Formula & Case & Functional & Remark & Initial-state O 1s core-level shift (CLS) from the mean O binding energy in the defect-free film [eV] & O 1s binding energy shift in the initial-state approximation, relative to the same atom without the defect [eV] \\
\hline
a-InGaZnO$_{4}$ obtained at a quenching rate of 3 K ps⁻¹ & O atom (bonded to 2 In and 1 Zn; 2.64 Å from the defect) at interstitial H (charge -1; as H on metal; nearest metals Ga at 1.6 Å, Zn at 2.0 Å, Ga at 2.7 Å, Ga at 2.8 Å and Zn at 3.0 Å) & r2SCAN & not checked against measurements; a learned potential made the glass; usually not the lowest form at this charge; without the cell's charged background, about 0.2 eV higher per unit of positive charge; with the core hole its sign may differ & -0.43 & 0.04 \\